Within OFR2, AgCu2Sn in I-4m2 is found to have an electronic density of states near the Fermi level (within about 0.2 eV) of 0.276 states/eV per atom and an average electron speed at the Fermi level of 9.489 10⁵ m/s. Within PET-OMAD-S (machine-learned potential), PdPt3Zn4 in P4/mmm is found to have an incompressibility of 177 GPa.